Simulation summary

DFT-HSE06 run on TiTaCo3Cu (space group R3m), neutral Ti-on-Ta antisite, 24-atom cell finished: average DOS within approximately ±0.4 eV of the Fermi level = 0.691 states/eV per atom
WC run on MgCr4S8 (space group R-3m) finished: average DOS within approximately ±0.4 eV of the Fermi level = 0.511 states/eV per atom, spin polarisation near the Fermi level = 86.70 %, maximum spin magnetic moment on a single atom = 2.717 μB
HSE06+D3(BJ) run on PtTa2S4Se2 (space group C2/m) finished: average DOS within approximately ±0.4 eV of the Fermi level = 0.107 states/eV per atom
r2SCAN+rVV10 run on TaMo4 (space group I4/mmm), substitutional W on the Mo site (WMo) (8-fold site), sublattice concentration 1/20 finished: average DOS within approximately ±0.4 eV of the Fermi level = 0.435 states/eV per atom
rVV10 run on 1T-TaS2 (space group P-3m1), Cr substituting for Ta, 11.1% Cr finished: average DOS within approximately ±0.4 eV of the Fermi level = 0.451 states/eV per atom, spin polarisation near the Fermi level = -6.40 %, total spin moment per cell = 2.239 μB, maximum spin magnetic moment on a single atom = 2.319 μB
r2SCAN+rVV10 run on CaPdNi2 (space group R-3m) finished: average DOS within approximately ±0.4 eV of the Fermi level = 0.705 states/eV per atom, spin polarisation near the Fermi level = -51.40 %, maximum spin magnetic moment on a single atom = 0.560 μB
DFT-PBEsol run on Ti2Ag (space group I4/mmm), substitutional Ca on the Ti site (CaTi), sublattice concentration 1/18 finished: average DOS within approximately ±0.4 eV of the Fermi level = 0.762 states/eV per atom
MS0 run on MoN (space group P31c) finished: average DOS within approximately ±0.4 eV of the Fermi level = 0.380 states/eV per atom
vdW-DF-cx run on LaCu2Sb2S2O4 (space group Fmmm), substitutional Zn on the Cu site (ZnCu), sublattice concentration 1/6 finished: average DOS within approximately ±0.4 eV of the Fermi level = 0.297 states/eV per atom
DFT-PBEsol run on AuZn4Ga (space group P4/mmm) finished: average DOS within approximately ±0.4 eV of the Fermi level = 0.228 states/eV per atom
DFT-r2SCAN run on LaPtSiGe (space group Amm2) finished: average DOS within approximately ±0.4 eV of the Fermi level = 0.337 states/eV per atom, enthalpy of mixing ΔH_mix from the Cmcm end members LaPtSi2 and LaPtGe2 = 9.534 meV/atom
DFT-r2SCAN run on ScAgGe (space group P-62m) finished: average DOS within approximately ±0.4 eV of the Fermi level = 0.205 states/eV per atom
MS-PBEl run on YHfCo4 (space group F-43m), neutral Hf-on-Y antisite (HfY), simulation box of 24 atoms finished: average DOS within approximately ±0.4 eV of the Fermi level = 0.635 states/eV per atom, spin polarisation near the Fermi level = -5.42 %, total spin moment per cell = 14.42 μB, maximum spin magnetic moment on a single atom = 1.168 μB
DFT-PBEsol run on Ca2Pd3AgSb4 (space group C222), substitutional Li on the Pd site (LiPd) (5-fold site), sublattice concentration 1/9 finished: average DOS within approximately ±0.4 eV of the Fermi level = 0.398 states/eV per atom
DFT-PBEsol run on KGaTe2 (space group C2/m) finished: average DOS within approximately ±0.4 eV of the Fermi level = 0.338 states/eV per atom
DFT-r2SCAN run on Sn2GeSi11 (space group P1), substitutional As on the Sn site (AsSn) (next to 2 Si and 2 Sn), sublattice concentration 1/4 finished: average DOS within approximately ±0.4 eV of the Fermi level = 0.180 states/eV per atom